{"compound": "rhombohedral TiGePTe₂", "space_group": "R3m", "system": "two-dimensional (2D) nanosheet, 1-layer-thick film", "method": "PET-OMat-S (machine-learned potential)", "remark": "doubtful: it includes the strain energy of another functional's geometry", "formation energy [eV atom⁻¹]": -0.32}
{"compound": "hexagonal Ga₃PAs₂", "space_group": "P6₃mc", "method": "PBEsol", "formation energy [eV atom⁻¹]": -0.33}
{"compound": "orthorhombic NiAl₂", "space_group": "Immm", "method": "LDA", "remark": "doubtful: it includes the strain energy of another functional's geometry", "formation energy [eV atom⁻¹]": -0.39}
{"compound": "trigonal ordered W₀.₇₅Mo₀.₂₅B₂", "space_group": "P3m1", "method": "PBE", "formation energy [eV atom⁻¹]": -0.36}